DFT results

DFT-PBEsol run on α-cristobalite SiO2(101) with 4.9 single silanols per nm², band of the antisymmetric C-H stretch of CH3 bonded to C (2 modes per cell) at the reacting site after the step O-MoCl4* + AlEt3 → O-MoEtCl3* + AlEt2Cl (earlier: MoCl5 binds at O-H and loses Cl as HCl), 1.6 nm² cell (remark: not checked against measurements; another conformer than in r2SCAN+rVV10; the product may have lower forms) finished: infrared intensity (per cell, field normal to the surface) = 1.5 km/mol